1. tetragonal Fr2AsIBr4 in I4mm: PBEsol B$_0$ 10 GPa
2. ScTi$_2$N$_3$ in P$\bar{3}$m1, trigonal: PET-MAD-S 1.6 (machine-learned potential) B$_0$ 242 GPa
3. Pb$_8$Si$_7$C in R3m, rhombohedral: PBEsol B$_0$ 49 GPa
4. Cu$_2$YBiO$_6$ in R3, rhombohedral: PBEsol B$_0$ 132 GPa
5. Sr$_2$CaSe$_3$ in P$\bar{3}$m1, trigonal: PET-OMAD-S (machine-learned potential) B$_0$ 46 GPa
6. RbKAuAs in P2$_1$/m, monoclinic: optB88-vdW B$_0$ 22 GPa
7. Al2STe2 in Imm2: PBEsol B$_0$ 25 GPa
8. Ba2Cu3O5 in Cmmm: PBEsol B$_0$ 105 GPa
9. FrCdICl$_2$ in P4/mmm, tetragonal: PBEsol B$_0$ 31 GPa
10. Ti$_3$NbCN$_3$ in R3m, rhombohedral: PBEsol B$_0$ 299 GPa
11. Cu2SnBr6 in R-3: rVV10 B$_0$ 21 GPa
12. PbCd$_2$Te$_3$ in Cc, monoclinic: PET-OMat-S (machine-learned potential) (remark: doubtful: it relaxed to a cell whose proportions differ from the given one's by over 8%) B$_0$ 28 GPa
13. IrPtAl$_2$ in Cmme, orthorhombic: PBEsol B$_0$ 213 GPa
14. In$_6$BiSb$_2$Te$_2$Se in C2/m, monoclinic: PET-MAD-S 1.6 (machine-learned potential) B$_0$ 50 GPa
15. Hf$_2$MoN in Immm, orthorhombic: PET-OMat-S (machine-learned potential) B$_0$ 163 GPa
16. Ba$_2$SrO$_3$ in P$\bar{3}$m1, trigonal: PET-OMAD-S (machine-learned potential) B$_0$ 76 GPa
17. MgBi$_2$O$_6$ in P$\bar{3}$1m, trigonal: SevenNet-0 (machine-learned potential) B$_0$ 87 GPa
18. La$_4$Te$_2$Se$_2$H$_3$F in Cm, monoclinic: PBEsol B$_0$ 75 GPa
19. Nb$_4$Mo$_3$Ir in Pmmm, orthorhombic: HSE06 B$_0$ 248 GPa
20. Y$_2$OsAgC in P4/mmm, tetragonal: PBEsol B$_0$ 129 GPa
21. InGa$_3$N$_4$ in Cm, monoclinic: PET-OMAD-S (machine-learned potential) B$_0$ 165 GPa
22. Ga$_5$P$_2$As$_2$Sb in Imm2, orthorhombic: PET-OMAD-S (machine-learned potential) B$_0$ 65 GPa
23. Na$_2$MnSnCl$_6$ in R3, rhombohedral: PBEsol B$_0$ 30 GPa
24. YHfAl in P4/nmm: MACE-MPA-0 (machine-learned potential) B$_0$ 75 GPa